Within PBE0-D3(BJ), the gas-phase reaction Ge(hmds)2 + HF → GeF(hmds) + SiMe3(NHSiMe3) (hmds: bis(trimethylsilyl)amido) (remark: not checked against measurements) is found to have a reaction enthalpy at 298 K of -77.9 kJ/mol and a ΔrS(298 K, 1 bar) of 88 J/(mol K).